Computed values

Task: estimate the HSE result for SrBrCl (P-62m, hexagonal).
Answer: calculated minimum direct band gap 5.63 eV

Task: estimate the r2SCAN+rVV10 result for Ti2O3F2·4H2O (C2/m, monoclinic).
Answer: calculated band-gap energy 3.7 eV

Q: What does r2SCAN+rVV10 give for Ga2Sb2Te5 (R3m)?
A: The mass per unit volume is 5.88 g/cm³, the energy relative to the most stable decomposition products is 16 meV per atom and the cohesive energy is 2.93 eV per atom.

Q: What does r2SCAN, calibrated give for Cs2SnH2Br4 (C2/m, monoclinic) (element: Sn)?
A: The ¹¹⁹Sn Mössbauer isomer shift is 1.49 mm/s.

Task: estimate the r2SCAN, averaged at 300 K result for AgLuS2 (I41md, tetragonal).
Answer: avg. mh* 0.61 mₑ

Q: What does r2SCAN+rVV10 give for RbSbF6 (R-3, rhombohedral)?
A: The net magnetic moment μ is 0.0 μB per atom.

Experiment gives BiCl3 (Pna21) a density of 4.75 g/cm³ (printed as specific gravity).
Task: estimate the r2SCAN+D4 result for BiCl3 (R-3).
Answer: mass per unit volume 4.13 g/cm³ and energy relative to the most stable decomposition products 9 meV per atom

Q: What does r²SCAN give for InTa2S4 (Cm)?
A: The volume is 22 Å³ per atom.